First-principles data

zinc-doped GaAs with a dopant concentration of 10^16.6 cm⁻³, annealed at 450 °C after growth at 600 °C, an anion share of 0.5 and a hydrogen partial pressure of 10^−1 bar; HSE (33% exact exchange) defect energies with PBEsol corrections in mass action (remark: an upper limit); log10 of the compensating charge density in e/cm³ 12
GaSb–GaAs alloy (10% GaAs) doped with Be to 10^19.3 cm⁻³ and grown at 480 °C at anion share 0.7; our DFT code (r²SCAN) (remark: an upper limit); log10 of the compensating charge density in e/cm³ 12
ZnTe with P impurities at 10^17 cm⁻³, grown at 600 °C under conditions corresponding to 0.9 on a scale from anion-poor (0) to anion-rich (1); VASP (PBEsol) (remark: an upper limit); log10 of the compensating charge density in e/cm³ 12
B-doped diamond (C) with N_B = 10^20.4 cm⁻³ and T_growth = 1500 °C; VASP (PBEsol) (remark: an upper limit); log10 of the compensating charge density in e/cm³ 12